{"formula": "monoclinic zirconia", "case": "Pb(Zr) defect, q = -1, S = 1/2, approximately C1 symmetry", "xc": "DD-PBE0 on HSE06 geometries", "remark": "this charge is never the stable one", "total net spin on oxygen atoms [electrons]": 0.62, "total net spin on lead atoms [electrons]": 0.33, "total net spin on zirconium atoms [electrons]": 0.05}